Simulation summary

Task: estimate the LDA result for YAlO<sub>3</sub>(11-20) surface [R-3c, no. 167] (10.5 Å film) (remark: doubtful: it includes the strain energy of another functional's geometry).
Answer: γ<sub>surf</sub> 1.75 J/m^2

Task: estimate the PBE+D3(BJ) result for ZnSnO<sub>3</sub>(001) surface [C2/m, no. 12] (5.9 Å film).
Answer: electron affinity χ 5.34 eV